First-principles data

gas-phase dissociation GaCl2(NMe3) → GaCl(NMe3) + Cl by ωB97M-V//ωB97X-D3(BJ) (remark: not checked against measurements) => bond dissociation energy at 0 K 2.62 eV
removal of one chlorine atom from an isolated WClBr3 molecule to leave WBr3 by ωB97M-V//ωB97X-D3(BJ) (remark: not checked against measurements) => bond dissociation energy at 0 K 3.84 eV
gas-phase dissociation Si(NEtMe)(OMe)3 → Si(NEtMe)(OMe)2 + OCH3 by ωB97M-V//ωB97X-D3(BJ) (remark: not checked against measurements) => bond dissociation energy at 0 K 5.30 eV
dissociation of gaseous GeH into Ge and H atoms by CCSD(T)//ωB97X-D3(BJ) (remark: not checked against measurements; an atom's spin-orbit lowering may be too small) => bond dissociation energy at 0 K 2.79 eV
removal of one chlorine atom from an isolated IrCl2(NH2) molecule to leave IrCl(NH2) by ωB97M-V//ωB97X-D3(BJ) (remark: not checked against measurements; includes a large, rough spin-orbit shift; a ground state's spin is unsure) => bond dissociation energy at 0 K 3.09 eV
gas-phase dissociation BMe2(OH2) → BMe(OH2) + CH3 by CCSD(T)//ωB97X-D3(BJ) (remark: not checked against measurements; a ligand is only loosely held, with no true bond) => bond dissociation energy at 0 K 3.07 eV
dissociation of gaseous IrI into Ir and I atoms by r2SCAN-D4//ωB97X-D3(BJ) (remark: not checked against measurements; includes a large, rough spin-orbit shift) => bond dissociation energy at 0 K 2.76 eV
gas-phase dissociation ZrCl4(NHMe2) → ZrCl3(NHMe2) + Cl by ωB97M-V//ωB97X-D3(BJ) (remark: not checked against measurements) => bond dissociation energy at 0 K 4.68 eV
splitting of a free CH$_2$FCHF$_2$ molecule into neutral CH$_2$FCHF and F fragments, parent molecule: 1,1,2-trifluoroethane by ωB97M-V//ωB97X-D3(BJ) (remark: not checked against measurements) => bond dissociation energy at 0 K 5.06 eV
splitting of a free CoFCl molecule into neutral CoF and Cl fragments by CCSD(T)//ωB97X-D3(BJ) (remark: not checked against measurements; a ground state's spin is unsure) => bond dissociation energy at 0 K 4.44 eV
the gas-phase dissociation GaH3(NHMe2) → GaH3 + HNMe2 by B2GP-PLYP-D3(BJ)//ωB97X-D3(BJ) (remark: not checked against measurements) => bond dissociation energy at 0 K 1.09 eV
splitting of a free SnF$_2$Cl molecule into neutral SnF$_2$ and Cl fragments by ωB97M-V//ωB97X-D3(BJ) (remark: not checked against measurements) => bond dissociation energy at 0 K 1.56 eV
splitting of a free CHFI molecule into neutral CHF and I fragments by ωB97M-V//ωB97X-D3(BJ) (remark: not checked against measurements) => bond dissociation energy at 0 K 1.98 eV
the gas-phase dissociation BFCl2 → BCl2 + F by PBE0-D3(BJ)//ωB97X-D3(BJ) (remark: not checked against measurements) => bond dissociation energy at 0 K 6.91 eV
the gas-phase dissociation GeMe3(NEt2) → GeMe2(NEt2) + CH3 by r2SCAN-D4//ωB97X-D3(BJ) (remark: not checked against measurements) => bond dissociation energy at 0 K 2.95 eV
splitting of a free ScCl$_3$(C$_2$H$_4$) molecule into neutral ScCl$_2$(C$_2$H$_4$) and Cl fragments by CCSD(T)//ωB97X-D3(BJ) (remark: not checked against measurements) => bond dissociation energy at 0 K 4.69 eV
gas-phase dissociation BH3(NCMe) → BH3 + MeCN, NCMe: acetonitrile by B2GP-PLYP-D3(BJ)//ωB97X-D3(BJ) (remark: not checked against measurements) => bond dissociation energy at 0 K 0.80 eV
the gas-phase dissociation GeMeI3 → GeI3 + CH3 by B2GP-PLYP-D3(BJ)//ωB97X-D3(BJ) (remark: not checked against measurements) => bond dissociation energy at 0 K 2.93 eV
the gas-phase dissociation WHCl → WH + Cl by ωB97M-V//ωB97X-D3(BJ) (remark: not checked against measurements) => bond dissociation energy at 0 K 4.44 eV
the gas-phase dissociation Ni(CO)3(N2) → Ni(CO)2(N2) + CO by r2SCAN-D4//ωB97X-D3(BJ) (remark: not checked against measurements) => bond dissociation energy at 0 K 1.32 eV
splitting of a free Mo(O)H$_2$ molecule into neutral Mo(O)H and H fragments by CCSD(T)//ωB97X-D3(BJ) (remark: not checked against measurements; some of this molecule's thresholds have a large triples correction) => bond dissociation energy at 0 K 2.97 eV
splitting of a free SiF$_2$Br$_2$ molecule into neutral SiFBr$_2$ and F fragments by ωB97M-V//ωB97X-D3(BJ) (remark: not checked against measurements) => bond dissociation energy at 0 K 6.64 eV
gas-phase dissociation Si(nPr)Cl2 → SiCl2 + nPr by B2GP-PLYP-D3(BJ)//ωB97X-D3(BJ) (remark: not checked against measurements) => bond dissociation energy at 0 K 1.94 eV
the gas-phase dissociation Ge(SiH3) → Ge + SiH3 by PBE0-D3(BJ)//ωB97X-D3(BJ) (remark: not checked against measurements; an atom's spin-orbit lowering may be too small) => bond dissociation energy at 0 K 2.36 eV
dissociation of gaseous SbBr into Sb and Br atoms by CCSD(T)//ωB97X-D3(BJ) (remark: not checked against measurements) => bond dissociation energy at 0 K 2.47 eV
ZrF(NH$_2$) → ZrF + NH$_2$ (gas phase) by PBE0-D3(BJ)//ωB97X-D3(BJ) (remark: not checked against measurements; a ground state's spin is unsure) => bond dissociation energy at 0 K 4.45 eV
gas-phase dissociation CaMe2 → CaMe + CH3 by B2GP-PLYP-D3(BJ)//ωB97X-D3(BJ) (remark: not checked against measurements) => bond dissociation energy at 0 K 2.01 eV
splitting of a free InCl(NH$_2$)$_2$ molecule into neutral In(NH$_2$)$_2$ and Cl fragments by ωB97M-V//ωB97X-D3(BJ) (remark: not checked against measurements) => bond dissociation energy at 0 K 4.09 eV
the gas-phase dissociation GaCl2(NH2) → GaCl(NH2) + Cl by CCSD(T)//ωB97X-D3(BJ) (remark: not checked against measurements) => bond dissociation energy at 0 K 4.38 eV
In(OAc)$_2$ → In(OAc) + OAc (gas phase) by PBE0-D3(BJ)//ωB97X-D3(BJ) (remark: not checked against measurements) => bond dissociation energy at 0 K 1.99 eV
gas-phase dissociation HfMe(NMe2)2 → Hf(NMe2)2 + CH3 by ωB97M-V//ωB97X-D3(BJ) (remark: not checked against measurements) => bond dissociation energy at 0 K 2.92 eV
the gas-phase dissociation MoH2F3 → MoHF3 + H by r2SCAN-D4//ωB97X-D3(BJ) (remark: not checked against measurements) => bond dissociation energy at 0 K 1.79 eV